{"formula": "WO3", "sg": "Pm-3m", "case": "-1.5% biaxial strain in the (001) plane", "xc": "GGA-PBEsol", "volumetric mass density [g/cm^3]": 7.242, "average nearest-neighbor distance ⟨dNN⟩ [Å]": 1.877, "distance from oxygen to the closest atom in its first coordination shell [Å]": 1.869, "d_max from O to its first coordination shell [Å]": 1.902, "εzz (z normal to the (001) plane) [%]": 0.216, "experimental value": "unstrained WO3 (monoclinic, P21/c): density = 7.2 g/cm³"}